Calculated properties

RbNa(BF4)2 in P-3 was studied in r²SCAN, where its calculated density equals 2.62 g cm⁻³, its energy relative to the most stable decomposition products equals 9 meV atom⁻¹ and its E_coh equals 4.98 eV/atom.
Within GGA-PBEsol, SrCu2Zn in R-3m is found to have a calculated density of 5.80 g cm⁻³ and a DOS at EF of 0.45 per eV per atom.